DFT results

r2SCAN predicts that an In atom (bonded to 6 O; 2.91 Å from the defect) at interstitial H (charge +1; as a hydroxyl; nearest metals Ga at 2.4 Å, Zn at 2.5 Å, In at 2.9 Å, Zn at 2.9 Å and Zn at 3.0 Å) in amorphous InGaZnO4 of low density (5.24 g/cm³) (remark: such values missed their lab check, which had only other elements; a learned potential made the glass; includes a lasting rearrangement of the glass; the sign means little, as η is near 1) has a ¹¹⁵In quadrupolar coupling constant C_Q of 225 MHz and a quadrupole asymmetry parameter η of 0.96.